Calculated properties

ωB97M-V/SMD//B3LYP-D4 with no outer waters predicts that the aqueous [In(C4H4O6)(H2O)4]⁺ ion (octahedral, singlet, ligand bound by 1 alcohol O and 1 carboxyl O, protonated at alcohol O and carboxyl O; ligand, in any protonation state: L-tartrate) has a Wiberg bond order from In to the ligand's alcohol O of 0.45, a Wiberg bond order between indium and the coordinated carboxyl oxygen of 0.38, a smallest WBI between In and a coordinated water molecule of 0.29 and a highest WBI among the In–H2O bonds of 0.32.